Calculated properties

1. gas-phase electron-impact dissociative ionization e + Be(OH)2 → Be(OH)⁺ + OH + 2e: r2SCAN-D4//ωB97X-D3(BJ) (remark: not checked against measurements) thermochemical threshold energy at 0 K 13.99 eV
2. gas-phase dissociative electron attachment e⁻ + SiMe → Si + CH3⁻: CCSD(T)//ωB97X-D3(BJ) (remark: not checked against measurements) thermochemical threshold energy at 0 K 2.88 eV
3. Nb4N3 [I4/mmm], Cu on Nb's site, the lowest of the inequivalent sites: r2SCAN Bader charge of Cu 0.17 e, magnetic moment of Cu 0.0 μB, relaxation volume -1.3 Å³, shortest Cu-N distance 2.31 Å, shortest Cu-Nb distance 2.68 Å
4. the reaction SiF* + H* → HF* + Si* on Si-terminated C54-TiSi2(111): rev-vdW-DF2 (remark: a lower path, on which other bonds change too, may exist) F-Si distance in the transition state (breaking bond) 2.01 Å, F-H distance in the transition state (forming bond) 1.14 Å, magnitude of the transition state's imaginary frequency (rigid slab) 653 cm-1, net Bader charge on the adsorbate in the transition state -0.08 e, zero-point correction to the forward barrier -0.09 eV
5. Ga,Sc-codoped polar orthorhombic (Pca2_1) ZrO2 with Ga on 6.25% and Sc on 6.25% of the cation sites and compensating vacancies on 3.12% of the O sites, stress-free, one quasi-random Zr28Ga2Sc2O62 cell: r2SCAN (remark: not checked against measurements; the polar phase is strongly distorted) mean optical permittivity 4.87
6. H-Si(111) surface with each top Si atom singly terminated, etch step (*Si)3Si• + CF3I(g) → (*Si)3SiI + CF3(g) (the dangling bond taking I from CF3I), 1.15 nm² cell: HSE06-D3(BJ)//r2SCAN+rVV10 (remark: its k-points omit Γ, so the gap may be too wide) lowest unoccupied level of the slab (after the step, with any gaseous product gone, relative to vacuum) -3.61 eV
7. α-Al2O3 [#167], C–O defect pair (C_Al–O_i), charge +2, spin 1/2, about C1 symmetry, nucleus: O with 3 Al at 1.86 to 1.93 Å and 1 O at 2.08 Å, with the most spin: HSE06 principal ¹⁷O hyperfine value (smallest in size) 56.7 MHz, principal ¹⁷O hyperfine value (middle in size) 57.1 MHz, principal ¹⁷O hyperfine value (largest in size) -312 MHz, core-polarization part of the isotropic ¹⁷O hyperfine coupling 103 MHz
8. alpha-quartz SiO2 [#154], O self-interstitial, charge 0, atom: O with 1 O at 1.48 Å and 1 Si at 1.66 Å, part of the defect: HSE06 ΔSCF on r2SCAN geometries (remark: such values missed their lab check) core-level O 1s binding-energy shift (relative to the perfect crystal) 1.02 eV
9. HfZrO4 [#4], La substitutional on Hf, an ordered alloy: r2SCAN Bader charge of the La atom (defect charge +1) 2.17 e, Bader charge of the La atom (defect charge -1) 2.14 e
10. MgO [Fm-3m], N on O's site, charge +1, 2 unpaired electrons, no free-carrier scattering, 1e20 defects/cm³: r2SCAN + T-matrix and Boltzmann transport (remark: this method missed its lab check on dopants that give free carriers; the defect's scattering is probably a little low; leaves out scattering by the defect's spin or reorientation) lattice thermal conductivity at 300 K (with only the defect's force-constant change) 40.5 W/(m K)
11. CH2C(C)C(C)CHCHC(ads) on Ru(0001): rev-vdW-DF2 net Bader charge on the adsorbate -1.50 e, work function change on adsorption (one adsorbate per 1.02 nm²) -0.68 eV, highest harmonic wavenumber of the adsorbate 3114 cm-1
12. amorphous InGaZnO4 (cooled at 270 K/ps), Ga atom (bonded to 4 O; 2.58 Å from the defect) at interstitial H (charge -1; as a hydroxyl; nearest metals Zn at 2.5 Å, Ga at 2.6 Å, Zn at 2.6 Å, Ga at 2.8 Å and In at 2.8 Å): r2SCAN (remark: not checked against measurements; a learned potential made the glass; it may ionize in a larger cell; metals trap two of the electrons, and in HSE06 such forms are almost never as stable as charge +1; without the cell's charged background, about 0.2 eV higher per unit of positive charge; with the core hole its sign may differ) initial-state Ga 1s binding-energy shift (relative to its element's mean in the defect-free film) -0.42 eV, initial-state Ga 1s binding-energy shift (relative to the same atom without the defect) 0.07 eV